Computed values

We ran TM on a Hg-on-In substitution in tetragonal MgIn2Ga2 in P4/mbm, No. 127 (substitution level 1/12) (remark: doubtful: it includes the strain energy of another functional's geometry) and found that its substitution energy is 0.04 eV.